Simulation summary

1. amorphous In-Ga-O with In:Ga = 1:1, O atom (bonded to 1 In and 2 Ga; 2.83 Å from the defect) at an O vacancy holding one H (charge +1; as H on metal; the missing O was bonded to 1 In and 3 Ga; nearest metals Ga at 1.8 Å, In at 2.0 Å, Ga at 2.5 Å, Ga at 2.7 Å and Ga at 3.0 Å): LAK on r²SCAN geometries (remark: such values missed their lab check; a learned potential made the glass) oxygen-17 quadrupolar coupling C_Q 2.68 MHz